Calculated properties

Task: estimate the PBEsol result for NaAuHg [P-6m2].
Answer: density of states within about 0.2 eV of the Fermi level 0.295 states/eV per atom and mean Fermi velocity 9.651 10⁵ m/s

Task: estimate the PBE result for FeCo2Ni [Pmmm].
Answer: density of states within about 0.2 eV of the Fermi level 1.104 states/eV per atom, mean Fermi velocity 2.581 10⁵ m/s, spin polarisation near the Fermi level -69.82 % and largest spin moment on one atom 2.467 μB

Q: What does LDA give for PtNiCu3 [R3m] (+3% (0001) biaxial strain)?
A: The density of states within about 0.2 eV of the Fermi level is 0.846 states/eV per atom, the spin polarisation near the Fermi level is -37.35 % and the largest spin moment on one atom is 0.336 μB.

Task: estimate the LDA result for fluorite PrO2 (P = 4 GPa).
Answer: density of states within about 0.2 eV of the Fermi level 2.691 states/eV per atom, mean Fermi velocity 0.417 10⁵ m/s, spin polarisation near the Fermi level 100 % and largest spin moment on one atom 1.121 μB
When PrO2 (Fm-3m) at ambient pressure is measured, the ordered moment is 0.6 μB (for Pr, low temperature, approximate value).